Calculated properties

r2SCAN+rVV10 run on sinoite (disilicon dinitride oxide) finished: D_calc = 2.83 g/cm³, energy above the convex hull of competing phases = -17 meV/atom, cohesive energy per atom = 6.29 eV per atom [expt.: density 2.84 g/cm³ (sinoite, calculated from X-ray cell)]
r2SCAN+rVV10 run on cubic zirconium oxide sulfide finished: D_calc = 4.98 g/cm³, energy above the convex hull of competing phases = -46 meV/atom, cohesive energy per atom = 6.81 eV per atom [expt.: density 4.87 g/cm³ (cubic)]
r2SCAN meta-GGA run on Nb8Os [I4/mmm] finished: D_calc = 9.86 g/cm³, energy above the convex hull of competing phases = 12 meV/atom, cohesive energy per atom = 6.72 eV per atom, total density of states (TDOS) at EF = 0.93 per eV per atom
r2SCAN+rVV10 run on InTa3O9 [P21/m] finished: D_calc = 8.60 g/cm³, energy above the convex hull of competing phases = 55 meV/atom, cohesive energy per atom = 6.97 eV per atom
r2SCAN meta-GGA run on MgGa2 [P6/mmm] finished: D_calc = 5.02 g/cm³, energy above the convex hull of competing phases = 62 meV/atom, cohesive energy per atom = 2.55 eV per atom, total density of states (TDOS) at EF = 0.31 per eV per atom
r2SCAN meta-GGA run on Mg14AgIn [P3m1] finished: D_calc = 2.70 g/cm³, energy above the convex hull of competing phases = 16 meV/atom, cohesive energy per atom = 1.87 eV per atom, total density of states (TDOS) at EF = 0.31 per eV per atom
r2SCAN meta-GGA run on DyNi3Be2 [P6/mmm] finished: D_calc = 8.17 g/cm³, energy above the convex hull of competing phases = -22 meV/atom, total density of states (TDOS) at EF = 0.42 per eV per atom
r2SCAN meta-GGA run on ScP5O14 [Pnma] finished: D_calc = 2.94 g/cm³, energy above the convex hull of competing phases = 26 meV/atom, cohesive energy per atom = 5.50 eV per atom